Computed values

crystal	space group	theory	magnetic moment [μB per atom]
K2LiSbSe2S2	#42	r2SCAN+rVV10	0.00
CaRhAl4	#51	r2SCAN	0.00
Mg3Al4C4S	P63/mmc	r2SCAN	0.00
Mg4HfN4	#63	r2SCAN	0.00
AgMg2GaSe4	#121	r2SCAN+rVV10	0.00
lead orthosilicate	#14	B3LYP	0.00
V2CrFe	Fm-3m	PBEsol	0.00
ScAlCO	#166	r2SCAN+rVV10	0.00
LiMgCoB6	#51	PBEsol	0.00
ordered Mg0.5Hg0.5Te	#122	r2SCAN+rVV10	0.00
copper(I) azide	#141	HSE06+D3	0.00
chromium vanadate	#9	r2SCAN+U	0.50
W4SiO12	#15	r2SCAN+U	0.00
Sr3PbHf4Ge4O20	#2	r2SCAN	0.00
Au2S	P4/nmm	r2SCAN+rVV10	0.00
LuCu6Ta7O22	#5	PBEsol	0.00
Y4Bi3Te3	#99	r2SCAN+rVV10	0.00
ordered Ga0.25Al0.75Sb	#121	r2SCAN+rVV10	0.00
ZnTaWN3	#156	r2SCAN+rVV10	0.00
ScGaO3	#60	r2SCAN	0.00
Y4N3S	#166	r2SCAN+rVV10	0.00
NaNiIO6	#149	r2SCAN+U	0.00
LaPd2PtB	#99	r2SCAN	0.00
beryllium diboride	#216	HSE06	0.00